When Ni<sub>2</sub>RhFe in No. 123 is calculated with r²SCAN+SOC, the net spin moment is 1.37 μB/atom.